First-principles data

* InGaZnO4 with an amorphous structure, O atom (bonded to 2 Ga and 1 Zn at 1.82 to 1.91 Å), melt-quench model no. 8, without defects: LAK on r²SCAN geometries (remark: such values missed their lab check; a learned potential made the glass) quadrupole coupling C_Q of ¹⁷O 4.91 MHz